Simulation summary

Within optB88-vdW, the (100) face of BaLaGaO$_4$ (barium lanthanum gallium oxide) (I4mm) (film thickness 6.0 Å) is found to have an electron affinity of 2.88 eV. Within PBEsol, the (100) surface of Al5PAs4 (I-4) (8.9 Å film) is found to have an electron affinity of 4.62 eV. Within PBE, a slab model of the (11-20) surface of gallium antimonide (about 8 Å thick, with arsenic in place of the outermost antimony) is found to have an electron affinity of 3.80 eV. Within SCAN, a sheet of PbSnO2 (Imma) (2 layers) is found to have an electron affinity of 2.83 eV. Within r2SCAN, the (110) surface of LiSi2N3 (Cmc21) (13.7 Å film) is found to have an electron affinity of 1.56 eV. The (110) face of TiSnSe$_4$ (titanium tin selenide) (Imma) (film thickness 10.4 Å) was studied in PBE, where its electron affinity equals 5.20 eV. an ordered CdS$_{0.5}$Te$_{0.5}$(11-20) slab (R3m) (film thickness 6.7 Å) was studied in PBEsol, where its electron affinity equals 4.13 eV. a layered hexagonal aluminum nitride(11-20) slab (film thickness 6.6 Å) was studied in RPBE, where its electron affinity equals 2.64 eV. When AlN (wurtzite, P63mc) is measured, the electron affinity is 1.9 eV (298 K). A slab model of the (111) surface of strontium hydride (about 10 Å thick, with chlorine in place of the outermost hydrogen) was studied in HSE06, where its electron affinity equals 4.00 eV. The (10-10) surface of wurtzite InP (P63mc) (10.8 Å film) was studied in PBEsol, where its electron affinity equals 4.13 eV. As measured, InP (F-43m) has an electron affinity of 4.38 eV (p-type). a carbon(110) slab (Fd-3m) (film thickness: 5.0 Å, termination: H) was studied in PBEsol, where its electron affinity equals 1.13 eV. A sheet of ScHO2 (Cmc21) (1 layer) was studied in HSEsol, where its electron affinity equals 0.94 eV.